DFT results

According to r2SCAN+rVV10, α-lithium nitridoborate has a change of the mean refractive index with pressure of 3.01 10⁻³ per GPa, a largest stress-optic coefficient of 3.8 per TPa, a largest acousto-optic figure of merit for longitudinal sound of 0.33 10⁻¹⁵ s³/kg and a largest Brillouin figure n⁷p²/ρv of 79.7 10⁻⁹ m² s/kg.